First-principles data

We ran DFT-r2SCAN on orthorhombic FeNiB2 (Pmn2_1) and found that its maximum local moment m_max is 1.90 μ_B, its magnetic polarization J is 0.65 T, its absolute spin polarisation at the Fermi level is 17 % and its E(lowest non-FM order) − E(FM) is 4.1 meV per magnetic atom. We ran r²SCAN+U on Li2Mn3Fe2O10 (Cm) and found that its maximum local moment m_max is 3.92 μ_B, its magnetic polarization J is 0.00 T and its E(lowest non-FM order) − E(FM) is -68 meV per magnetic atom. When orthorhombic La2MnSi2H2 (Cmcm) is calculated with DFT-r2SCAN, the maximum local moment m_max is 3.65 μ_B, the magnetic polarization J is 0.00 T, the absolute spin polarisation at the Fermi level is 0.0 % and the E(lowest non-FM order) − E(FM) is -256 meV per magnetic atom. Measurements on Na0.5CoO2 (alloy, Pmmn) find an ordered moment of 0.34 μB (for Co, Co1 site (larger moment), low temperature, neutron diffraction). When Na-ordered gamma-NaCo2O4 is calculated with r²SCAN+rVV10 (remark: the magnetic order is undecided), the maximum local moment m_max is 0.43 μ_B, the magnetic polarization J is 0.00 T, the absolute spin polarisation at the Fermi level is 0.0 % and the E(lowest non-FM order) − E(FM) is -1 meV per magnetic atom.